First-principles data

Calculations on Nb on the Hf site next to N in an interstitial position in monoclinic HfO2 (defect charge 0, O site with CN = 3, C1 point symmetry) with PBEsol at r2SCAN's lattice (remark: the structure may be metastable in r2SCAN) yield a bond length N-O (at the defect) of 1.453 Å.